DFT results

We ran r2SCAN, from the Fermi surface on ZnBe5Zr3 (space group P-62m, #189) and found that its direction-averaged plasma frequency is 4.30 eV.
When Y2Rh3PtSi4 (space group Ibam) is calculated with r2SCAN, from the Fermi surface, the direction-averaged plasma frequency is 3.45 eV.
We ran r2SCAN, from the Fermi surface on TiRh3Te6 (space group P-31c, #163) and found that its direction-averaged plasma frequency is 1.88 eV.
When LaY2Ge6 (space group P-4m2) is calculated with r2SCAN, from the Fermi surface, the direction-averaged plasma frequency is 3.97 eV.
We ran r2SCAN, from the Fermi surface on In7NbS2 (space group P-6m2, #187) and found that its direction-averaged plasma frequency is 5.95 eV.
When Nb2RbO4 (space group Cmc21, #36) is calculated with PBEsol, from the Fermi surface, the direction-averaged plasma frequency is 2.21 eV.
When NaMoO3 (space group Pnma) is calculated with r2SCAN, from the Fermi surface, the direction-averaged plasma frequency is 5.18 eV.
When KCo4O8 (space group I4/m) is calculated with r2SCAN, from the Fermi surface, the direction-averaged plasma frequency is 0.48 eV.
We ran r2SCAN, from the Fermi surface on PtThAsN (space group P4/nmm, #129) and found that its direction-averaged plasma frequency is 3.99 eV.
When Pa2CoSb4 (space group P-4m2) is calculated with r2SCAN+rVV10, from the Fermi surface, the direction-averaged plasma frequency is 3.52 eV.
When Ti3ScS6 (space group P1, #1) is calculated with PBE, from the Fermi surface, the direction-averaged plasma frequency is 2.30 eV.
We ran r2SCAN, from the Fermi surface on PtHfSi (space group Pnma, #62) and found that its direction-averaged plasma frequency is 1.06 eV.